DFT results

PBE0-D3(BJ) run on gas-phase reaction La(iBu)3 → La(iBu)2 + iBu (remark: not checked against measurements) finished: bond dissociation enthalpy at 298 K = 269.9 kJ/mol, reaction entropy at 298 K and 1 bar = 212 J/(mol K)
r2SCAN+rVV10 run on HfO₂ in space group Pca2₁ (No. 29), (111) film at +2% biaxial strain, uniform polarization reversal with the polar and spacer layers swapping roles (remark: this method missed its lab check; real films switch at far lower fields) finished: intrinsic coercive field from the path's steepest slope (forward) = 14.5 MV/cm, intrinsic coercive field from the path's steepest slope (backward) = 14.5 MV/cm